* Sc4AuC3 in P63/mmc: r2SCAN ε2^inter(3 eV) 6.4, ε2^inter(5 eV) 5.2
* strontium scandium arsenide (SrScAs) in I4/mmm: r²SCAN+rVV10 ε2^inter(3 eV) 11, ε2^inter(5 eV) 8.8
* Ba-Ca-Pt compound BaCa2Pt in Cmcm: r2SCAN V/N 35.4 Å^3/atom
* Hf-Au-Zn compound HfAuZn in P6_3/mmc: r2SCAN DOS at the Fermi level 0.39 per eV per atom
* Eu-Cu-Bi compound EuCuBi in P6_3/mmc: r²SCAN+rVV10 formation energy per atom -0.63 eV atom⁻¹
* La-Mg-Ga-Al compound LaMgGa2Al2 in P-3m1: r2SCAN ⟨q_Bader⟩(La) 1.33 e, ⟨q_Bader⟩(Mg) 1.52 e, ⟨q_Bader⟩(Ga) -1.78 e, ⟨q_Bader⟩(Al) 0.36 e
* nickel germanide (Ni19Ge12) in C2: r2SCAN mean Ni Bader volume 11.2 Å³, mean Ge Bader volume 14.2 Å³
* thulium cobalt boride (TmCo12B6) in R-3m: r2SCAN 11 component of the elastic stiffness tensor in Voigt notation 360 GPa, 12 component of the elastic stiffness tensor in Voigt notation 164 GPa, 13 component of the elastic stiffness tensor in Voigt notation 129 GPa, 33 component of the elastic stiffness tensor in Voigt notation 393 GPa, 44 component of the elastic stiffness tensor in Voigt notation 130 GPa, 14 component of the elastic stiffness tensor in Voigt notation -24.2 GPa